First-principles data

At the PBE level, a (010) slab of ordered PtGe0.5Si0.5 (Pmc2_1, No. 26) (slab thickness = 18.3 Å) shows a workfunction of 4.6 eV.
At the LDA level, HgCdZnMgSe4 (Pm, No. 6) shows a heat of formation of -0.6 eV/atom.
At the SCAN level, MgAs2O6 (C2/m, No. 12) shows a mh* (harmonic average over directions) of 3.028 m0.
According to HSE06, a (001) slab of galena (lead monosulfide) (Fm-3m, No. 225) (slab thickness = 11.8 Å) has an EA of 2.9 eV. As measured, PbS (Fm-3m) has an electron affinity of 4.6 eV (300 K).